Computed values

A surface O atom (bonded to 2 Zn, and to Ga of the adsorbate; 0.2 Å above the adsorbate-free surface's top heavy atom) beside the adsorbed product of the step O-GaMe2* + H2O → O-GaMe(OH)* + CH4 (earlier: GaMe3 binds at O-H and loses Me as CH4) on hydroxylated wurtzite ZnO(0001), with 5.6 bridging OH per nm² (coverage 0.92 per nm²) was studied in r2SCAN ΔSCF on r2SCAN+rVV10 geometries (remark: its lab check passed, but had no case like this; the slab has an unscreened polarization field; the product may have lower forms), where its final-state contribution to the O 1s core-level shift relative to the substrate peak equals 0.21 eV.
An O atom (bonded to 1 Si at 1.65 Å and 2 Ga at 1.91 to 2.19 Å; 4.8 Å from the defect's centre; 0.8 Å into the amorphous SiO2 from the interface) at an N vacancy (charge +3; 3.4 Å into the GaN from the interface) in a stack of SiO₂/GaN(11̄00) was studied in PBEsol ΔSCF on HSE06 geometries (remark: atoms' shifts narrowly missed their lab check; one small model of the interface), where its final-state contribution to the O 1s core-level shift relative to the same atom without the defect equals -0.41 eV.
Within PBEsol ΔSCF on HSE06 geometries, an O atom (bonded to 4 Al at 1.81 to 2.13 Å; 2.3 Å from the defect's centre; 5.0 Å into the amorphous Al2O3 from the interface at the Si face (0001) of 4H-SiC) at an O vacancy (charge 0; 5.3 Å into the amorphous Al2O3 from the interface at the C face (000-1) of 4H-SiC) in a stack of Al₂O₃-covered 4H-SiC(0001) (remark: atoms' shifts narrowly missed their lab check; one small model of the interface) is found to have a final-state contribution to the O 1s core-level shift relative to the same atom without the defect of -0.22 eV.